Calculated properties

Compound & System & Method & Remark & Initial-state Hf 4f core-level binding-energy shift relative to the perfect crystal, averaged over 2 atoms 2.6 Å from the defect center [eV] & Hf 4f EB(defective) − EB(pristine) in the initial-state picture for an atom 2.7 Å from the defect centre [eV] & Hf 4f EB(defective) − EB(pristine) in the initial-state picture for an atom 3.2 Å from the defect centre [eV] \\
\hline
m-hafnium(IV) oxide & N interstitial defect complexed with a N interstitial defect (N_i–N_i), charge +2, on the O site with 3 Hf at 2.04 to 2.14 Å & r²SCAN & such values missed their lab check, which had only other elements; the frozen core may make Hf's shifts 10 to 20% too large & 0.36 & 0.68 & 0.68 \\